{"formula": "Ce2SeF4", "sg": "R-3m", "xc": "r2SCAN+U", "n-type DOS effective mass [m_e]": 41, "effective DOS N_c (T = 300 K) [cm^-3]": 6.7e+21, "E(next same-spin CB) − E(lowest CB) [eV]": 0.01, "density-of-states mass m_d* for holes [m_e]": 42, "valence-band effective DOS at 300 K [cm^-3]": 6.9e+21, "valence-band separation E_v1 − E_v2 within the VBM spin channel [eV]": 0.63}